Calculations on CH3OH(ads) → CH3(ads) + OH(ads) on EtCp-precovered Ru(10-15) (1.8 (EtCp) per nm²) (in-plane cell area 1.69 nm²) with r²SCAN+rVV10//rev-vdW-DF2 (remark: the same calculation in rev-vdW-DF2 missed its lab check on clean surfaces' barriers; any barrier to entering the layer is left out; only an estimate, as no saddle converged) yield an apparent activation energy relative to the gas-phase reactant of -0.39 eV.